amorphous InGaZnO4 generated with a cooling rate of 270 K/ps, O atom (bonded to 3 In and 1 Zn at 1.96 to 2.34 Å), non-defective cell, melt-quench realization 1 by r2SCAN with semicore states (remark: such values missed their lab check; a learned potential made the glass) → ¹⁷O quadrupole coupling C_Q (eQV_zz/h) -3.46 MHz